DFT results

- CdAg in P4/nmm: GGA-PBEsol density of states within about 0.2 eV of the Fermi level 0.254 states/eV per atom, mean Fermi velocity 12.63 10⁵ m/s, Drude plasma energy (mean over directions) 8.882 eV, Drude plasma energy (in the basal plane) 9.069 eV, Drude plasma energy (along c) 8.496 eV, resistivity times mean free path, ρλ (mean over directions) 9.297 10⁻¹⁶ Ω m²
- AgAlSnTe4 in I-4, no. 82: BEEF-vdW volume 35 Å³/atom